Computed values

At the DD-r2SCAN level, an Agᵢ center in β-silicon nitride (net spin 0 μB at charge +1 and 1 μB at charge 0) (remark: from an extrapolated curve; such barriers missed their lab check, and real ones can be far lower) shows a classical activation energy for electron capture at charge +1, from the CC diagram of 0.33 eV.